{"formula": "tetragonal (P42/nmc) Hf₀.₅Zr₀.₅O₂:Y,Cl with Y at a cation-site fraction of 6.25% and Cl at an anion-site fraction of 3.12%", "case": "0 GPa, Hf₁₅Zr₁₅Y₂O₆₂Cl₂ quasirandom supercell, single configuration", "xc": "r2SCAN+rVV10", "remark": "the tetragonal cell is distorted, and is tetragonal only on average", "effective coordination number of Y": 7.2, "mean bond length of Y [Å]": 2.311, "effective coordination number of Hf": 6.3, "mean bond length of Hf [Å]": 2.130, "effective coordination number of Zr": 6.2, "mean bond length of Zr [Å]": 2.136}
{"formula": "(10-14) MnCl₂ surface", "case": "reaction Mn* + 2 Cl* + HCOOH(g) → Mn vacancy + MnCl(HCOO)(g) + HCl(g) at a top Mn atom (originally bonded to 5 Cl), 1.58 nm² surface cell", "xc": "r2SCAN+rVV10", "remark": "this method missed its lab check on which materials etch", "overall reaction energy per atom removed [eV]": 3.02}
{"formula": "amorphous In-Ga oxide (In:Ga = 2:1)", "case": "Ga atom (bonded to 4 O; 3.88 Å from the defect) at interstitial H (charge -1; as H on metal; nearest metals Ga at 1.6 Å, In at 2.3 Å, In at 2.9 Å, In at 3.5 Å and In at 3.6 Å)", "xc": "HSE06 on r2SCAN geometries", "remark": "such values missed their lab check; a learned potential made the glass; usually not the lowest form at this charge; includes a lasting rearrangement of the glass; the sign means little, as η is near 1", "quadrupole coupling C_Q of ⁷¹Ga [MHz]": -34.4}
{"formula": "an N vacancy with added 2 H near the interface of Al2SiO5 on GaN(0001)", "case": "1.5 Å into the GaN from interface 1, the Ga face, (0001), of GaN against Al2SiO5", "xc": "r²SCAN", "remark": "one site in one model; the defect moves or rebonds away from this site; its depth differs with its charge; not checked against measurements", "binding energy (positive if bound) relative to 2 free H atoms (charge +1 before and after) [eV]": 4.59, "binding energy (positive if bound) relative to 2 free H atoms (Fermi level at the CBM of GaN) [eV]": 4.59}